Simulation summary

At the PBEsol level, Al at the Σ9 (111)/(-1-15)[1-10] asymmetric tilt grain boundary in fcc Cu (1.0 solute atoms per nm²) (remark: the same calculation in r2SCAN missed its lab check; a lower structure may exist) shows a minimum segregation energy over all sites, relative to the most stable bulk Cu site (negative if bound) of -0.18 eV.